Calculations on Mg₆Ga₂Ge [P-62m] with r²SCAN yield a calculated band gap of 0.0 eV. With HSE, we obtain for Ga₄GeSiS₄ [R3m] a calculated band gap of 1.3 eV.